PdLa2Ge2 (space group C2/m, no. 12) | DFT-PBEsol | formation energy: -0.92 eV per atom
WCr4V3 (space group Im-3m, no. 229) | mBEEF (remark: doubtful: it includes the strain energy of another functional's geometry) | formation energy: 0.04 eV per atom
GaAgSc (space group P-62m, no. 189) | DFT-r2SCAN | formation energy: -0.43 eV per atom
Mo2S2SeTe (space group R3m, no. 160) | r2SCAN+rVV10+SOC | formation energy: -0.75 eV per atom
Ni2RhSc3SiGe2 (space group Amm2, no. 38) | PET-OMat-S (machine-learned potential) | formation energy: -0.88 eV per atom
Nb2TiSe6 (space group C2/m) | r2SCAN+D3(BJ) | formation energy: -1.07 eV per atom
CoTeMoO6 (space group P21212, no. 18), two-dimensional crystal, 1 layer thick | DFT-r2SCAN (remark: not the ground state; doubtful: it includes the strain energy of another functional's geometry) | formation energy: -1.54 eV per atom
SnZrGeSiO8 (space group P1, no. 1) | DFT-PBEsol | formation energy: -2.28 eV per atom
V2Se3 (space group C2/m) | r2SCAN+D3(BJ) | formation energy: -0.81 eV per atom
TiP4 (space group C2/c, no. 15) | AM05 (remark: doubtful: it includes the strain energy of another functional's geometry) | formation energy: -0.46 eV per atom
SnC3Si12 (space group Fmm2, no. 42) | DFT-PBEsol | formation energy: 0.27 eV per atom
SrPt2In2 (space group C2/m) | DFT-r2SCAN | formation energy: -0.78 eV per atom
Ga4CuIr3Sr2 (space group P-4m2, no. 115) | AM05 (remark: doubtful: it includes the strain energy of another functional's geometry) | formation energy: -0.43 eV per atom
Tl2Pd3Se2 (space group R-3m, no. 166) | r2SCAN+SOC | formation energy: -0.38 eV per atom
Pd2Te3 (space group P-3m1, no. 164) | MACE-MPA-0 (machine-learned potential) | formation energy: -0.37 eV per atom
InGa5Al2As8 (space group C2) | DFT-HSE06 | formation energy: -0.48 eV per atom